DFT results

Q: What does r2SCAN+U give for FeTiO3F [Pc]?
A: The energy by which the lowest altermagnetic ordering is favored over its best non-AM competitor is -0.9 meV per magnetic atom.